DFT results

r²SCAN+SOC run on GeSiC (I-4m2), As-for-Si substitution, 1/10 substitution (remark: doubtful: it includes the strain energy of another functional's geometry) finished: substitution energy = 1.44 eV
GGA-PBEsol run on Y8GeP3Te4 (R-3m), Br-for-Te substitution (site 1 of 2), 1/8 substitution finished: substitution energy = 0.12 eV
GGA-PBEsol run on YRhAuAg (Pmmm), Cd-for-Ag substitution, 1/8 substitution finished: substitution energy = 0.33 eV
GGA-PBEsol run on Mg3BN3 (P4/mmm), Sr substituting for Mg (4-fold site), 1 in 12 finished: substitution energy = 1.79 eV
PET-OMAD-S (machine-learned potential) run on Zr4GaSb (P4/mcc), Al-for-Ga substitution, 1/4 substitution finished: substitution energy = 0.59 eV
GAM run on Y2RuAgC (P4/mmm), Pt-for-Ag substitution, 1/6 substitution (remark: doubtful: it includes the strain energy of another functional's geometry) finished: substitution energy = -1.14 eV
LDA run on GeSi5 (Amm2), C-for-Ge substitution, 1/12 substitution (remark: doubtful: it includes the strain energy of another functional's geometry) finished: substitution energy = 1.48 eV
GGA-PBEsol run on orthorhombic SiSe2 (Ibam), Mg-for-Si substitution, 1/12 substitution (remark: doubtful: it includes the strain energy of another functional's geometry) finished: substitution energy = 0.97 eV
GGA-PBEsol run on La2Ir4GaSi3 (C222), Gd substituting for La, 1 in 6 finished: substitution energy = -0.14 eV
r²SCAN+rVV10 run on bixbyite In2O3 (Ia-3), Mn substituting for In (site 1 of 2), 1 in 16 finished: substitution energy = -0.08 eV
GGA-PBEsol run on Mn5Si3-type Y5Si3, Cr-for-Y substitution (15-fold site), 1/20 substitution finished: substitution energy = 2.69 eV
rMS-RPBEl run on Cs3IrO4 (I4/mmm), Cl-for-O substitution, 1/16 substitution (remark: doubtful: it includes the strain energy of another functional's geometry) finished: substitution energy = -0.27 eV
r²SCAN+rVV10 run on TaRuCoAl (F-43m), Si substituting for Al, 1 in 8 finished: substitution energy = 0.31 eV
GGA-PBEsol run on Pb2ZrTiO6 (Cm), N substituting for O (next to 2 Zr), 1 in 18 finished: substitution energy = 5.21 eV
r²SCAN run on Al3B5P5As3 (P3m1), Ti-for-Al substitution (site 2 of 3), 1/9 substitution finished: substitution energy = 0.77 eV
r²SCAN run on NbSe2 (Cm), Sb-for-Se substitution (site 2 of 2), 1/24 substitution (remark: doubtful: it includes the strain energy of another functional's geometry) finished: substitution energy = 1.92 eV
LDA run on AgNCO (P21/m), Se-for-C substitution, 1/8 substitution (remark: doubtful: it includes the strain energy of another functional's geometry) finished: substitution energy = 2.59 eV
GGA-PBEsol run on CaF2-type PtAl2, Li-for-Al substitution, 1/16 substitution (remark: doubtful) finished: substitution energy = 0.92 eV
r²SCAN run on cubic BaSnO3 (Pm-3m), Zn-for-Sn substitution, 1/8 substitution finished: substitution energy = 4.79 eV
r²SCAN run on Bi2O2Te (I4/mmm), Se-for-O substitution, 1/10 substitution finished: substitution energy = 3.00 eV
r²SCAN+rVV10 run on TaSe3 (P21/m), Au substituting for Ta (site 1 of 2), 1 in 12 finished: substitution energy = 4.94 eV
GGA-PBEsol run on Fe4Al3B2 (P4/mmm), Co-for-Fe substitution (14-fold site), 1/16 substitution finished: substitution energy = -0.30 eV
r²SCAN run on ordered Mg0.25Cd0.75Te (Pmm2), Ga-for-Cd substitution (site 1 of 2), 1/12 substitution finished: substitution energy = 1.24 eV
GGA-PBEsol run on palmierite-type Sr3V2O8, Bi-for-vanadium substitution, 1/4 substitution finished: substitution energy = 8.10 eV